Computed values

- gallium tin oxide (Ga4SnO7) [Pmn2_1], absolute temperature 300 K: DFT (r2SCAN) median MFP of heat-carrying phonons 44 nm, v_median of heat-carrying phonons 2.2 km/s, median lifetime of heat-carrying phonons 18 ps